Calculated properties

Compound; Symmetry; System; Theory; Remark; Result
ordered Hf0.5Zr0.5O2; Pc, monoclinic; F_O–Sc_Hf complex, polar orthorhombic phase, Hf and Zr in alternate (001) planes, charge +1, spin 1/2, on the O site with 2 Hf and 1 Zr at a mean 2.11 Å, about C1 symmetry; hybrid DFT (HSE06); a lower, rearranged state exists; "net spin on all the F atoms 0.00 electrons; net spin on all the Hf atoms -0.01 electrons; net spin on all the O atoms 1.04 electrons; net spin on all the Sc atoms -0.01 electrons; net spin on all the Zr atoms -0.03 electrons"
α-GaN; -; Ge_Ga–F_i complex, charge +1, spin 1/2, about C1 symmetry; r2SCAN on HSE06 geometries; this charge is never the stable one; "net spin on all the F atoms 0.07 electrons; net spin on all the Ga atoms -0.01 electrons; net spin on all the Ge atoms 0.00 electrons; net spin on all the N atoms 0.94 electrons"
beta-Ga2O3; -; F_O–Fe_Ga complex, charge +1, spin 5/2, on the O site with 3 Ga at a mean 1.91 Å and the Ga site with 6 O at a mean 2.00 Å, about C1 symmetry; hybrid DFT (HSE06); -; "net spin on all the F atoms 0.04 electrons; net spin on all the Fe atoms 4.31 electrons; net spin on all the Ga atoms 0.03 electrons; net spin on all the O atoms 0.62 electrons"
monoclinic ZrO2; P21/c, monoclinic; Nb_Zr–F_i complex, charge -1, spin 1/2, about C1 symmetry; hybrid DFT (HSE06); -; "net spin on all the F atoms 0.00 electrons; net spin on all the Nb atoms 0.77 electrons; net spin on all the O atoms 0.19 electrons; net spin on all the Zr atoms 0.04 electrons"
alpha-quartz GeO2; -; F_O–F_O complex, charge +1, spin 1/2, about C1 symmetry; PBEsol on HSE06 geometries; this charge is never the stable one; "net spin on all the F atoms 0.11 electrons; net spin on all the Ge atoms 0.51 electrons; net spin on all the O atoms 0.39 electrons"